First-principles data

With SCAN, we obtain for Ga<sub>2</sub>AlP<sub>3</sub>(100) surface (Imm2) (slab thickness = 7.7 Å) (remark: doubtful: it includes the strain energy of another functional's geometry) a surface formation energy of 0.96 J m-2. Calculations on B3 magnesium selenide(110) surface (slab thickness = 10.5 Å) with DFT-PBEsol yield a surface formation energy of 0.51 J m-2. Measurements on Co (Fm-3m) find a mean surface energy of 2.282 J/m² (high temperature, near melting point). With DFT-PBEsol, we obtain for fcc cobalt(111) surface (slab thickness = 4.0 Å) (remark: doubtful) a surface formation energy of 2.99 J m-2. Calculations on the (100) surface of LaFeSi (P4/nmm) (6.1 Å film) with DFT-r2SCAN (remark: doubtful) yield a surface formation energy of 1.40 J m-2.